ωB97X-D3(BJ) predicts that the transition state of the gas-phase protolysis MoH2Cp2 + HBr → MoHCp2Br + H2 (reaction path with spin multiplicity 1) has a modulus of the imaginary frequency ω‡ of 604 cm⁻¹, a Mo–H distance for the extra bond between the two reactants of 2.42 Å, a Mayer bond order of the additional Mo–H bond between the two reactants of 0.16 and a Hirshfeld partial charge summed over the first reactant's atoms of 0.57 e.
LAK ΔSCF on r2SCAN geometries gives an O atom (bonded to 1 Si at 1.62 Å and 1 Ti at 1.88 Å with an angle of 95°; bonded to the added Ti; 4.0 Å into the amorphous SiO2 from the electrode's outer plane) at Ti on Si's site (2.1 Å into the amorphous SiO2 from the electrode's outer plane) in a stack of TiN(001)/amorphous SiO2/TiN(001) with an excess of 1.7 O atoms nm⁻² (remark: atoms' shifts narrowly missed their lab check; one small model of the interface; the oxide's binding energies are probably too high) an O 1s core-electron binding energy (CEBE) from the Fermi level, with one-line calibration to experiment of 530.58 eV.
TASK on r2SCAN geometries predicts that V-substituted Ge (Fd-3m, dopant site fraction 3.12%, dopant density 1.4×10²¹ cm⁻³) (periodically repeated neutral dopants, lattice constants fixed at the undoped r2SCAN values, no SOC, L-point conduction band edge) (remark: not checked against measurements; the valence band edge is ill-defined) has a calculated centre of gravity of the majority-spin impurity band in the band gap above the top of the valence band of 0.78 eV, a calculated lowest energy of the dopant-induced majority-spin band in the gap, referenced to the top of the valence band of 0.59 eV, a calculated upper edge of the majority-spin impurity band in the gap, measured from the valence band maximum of 1.18 eV, a majority-spin in-gap impurity band (IB) filling factor of 0.0 %, a V site-projected character of the majority-spin impurity band (IB) within the bandgap of 54 % and a weight on the first coordination shell of V of the majority-spin impurity band (IB) within the bandgap of 10 %.
r2SCAN on HSE06 geometries predicts that a pair made of a manganese-for-gallium substitution and a vacant nitrogen site (Mn_Ga–Va_N) in GaN (charge +3, spin 2, about Cs symmetry, nucleus: Mn with 3 N at 1.88 to 1.91 Å, part of the defect and with the most spin) (remark: not checked against measurements) has a nuclear quadrupole coupling constant of ⁵⁵Mn of -109 MHz.